The (110) surface of zinc-blende CuCl (F-43m) (5.6 Å film) was studied in PBEsol, where its EA equals 3.92 eV.
Within PBE0@PBE, the (0001) facet of β-silicon nitride (thickness t = 4.4 Å) is found to have an EA of 3.79 eV. In the lab, Si3N4 (amorphous) shows an electron affinity of 2.1 eV.
Within vdW-DF-cx, the (11-20) facet of CuPt-ordered GaInSb2 (thickness t = 4.5 Å) is found to have an EA of 3.62 eV.
Within PBE+D3(BJ), the (11-20) facet of LiBSe2 (No. 156) (thickness t = 5.3 Å) is found to have an EA of 4.01 eV.
The (001) facet of α-cristobalite silica (No. 92) (thickness t = 8.9 Å) was studied in HSE06@PBE, where its EA equals 4.14 eV. Experimentally, SiO2 (amorphous) has an electron affinity of 0.9 eV (300 K, approximate).
Within HSE06@PBE, the (11-20) facet of gallium aluminum oxide GaAlO3 (No. 148) (thickness t = 4.9 Å) is found to have an EA of 4.49 eV.
The (110) facet of cesium chloride (No. 221) (thickness t = 8.4 Å) was studied in PBE+D4, where its EA equals 0.98 eV.
Within PBE0@PBE, the (100) facet of monoclinic GaInO3 (No. 12) (thickness t = 19.1 Å) is found to have an EA of 4.20 eV.